According to r²SCAN, orthorhombic Ag$_{2}$HfS$_{3}$ (space group Cmce, #64) has a magnetic moment per atom of 0.00 μB per atom.

According to the study of a defect in DD-RSH-CAM (with r2SCAN+rVV10's lattice and size correction), a hydrogen interstitial defect in bismuthinite (Bi$_{2}$S$_{3}$) has a DD-RSH-CAM acceptor transition level of the defect relative to the valence band maximum of 1.82 eV, a depth of the deepest CTL from the closest band edge (DD-RSH-CAM functional) of 0.20 eV, an E$_{C}$ − E$_{D}$ of interstitial hydrogen (DD-RSH-CAM) of 0.20 eV and an E$_{f}$(H_i⁺) at the VBM (DD-RSH-CAM, relative to H$_{2}$ gas) of -0.52 eV.